Computed values

Formula  Case  Theory  Remark  Hf-H Mayer bond order (extra bond between the reactants)  net charge of the first reactant fragment from Hirshfeld population analysis [e]
transition state of the gas-phase reaction Hf(N(CH3)2)3Cp + Si(NH2)4 → Hf(NHSi(NH2)3)(N(CH3)2)2Cp + HN(CH3)2  singlet path; second reactant: a molecular model of an amino group; surface modeled: silicon nitride  ωB97X-D3(BJ)  another of the model's groups binds in the highest saddle, which may lie too low  0.12  -0.14